DFT results

When MgZnSi2O6 (Cm) (+2% uniaxial strain along [010], other dimensions held) is calculated with PBEsol (remark: doubtful), the mh* (harmonic average over directions) is 2.323 m_0. We ran r2SCAN on Ba2HfPbO6 (P4/mmm) and found that its ΔHf is -2.78 eV per atom. We ran PBEsol on manganese diboride (P6/mmm, no. 191) (ε_biax = -0.8% in the (0001) plane) and found that its net spin moment is 0.00 μB/atom. In experiments on unstrained MnB2 (AlB2 type, P6/mmm), the saturation moment per atom is 0.0633 μB. When 2H beta-gallium monoselenide is calculated with PBE+D3(BJ), the lowest optical-branch frequency at the BZ center (negative for an imaginary mode) is 19.09 cm-1.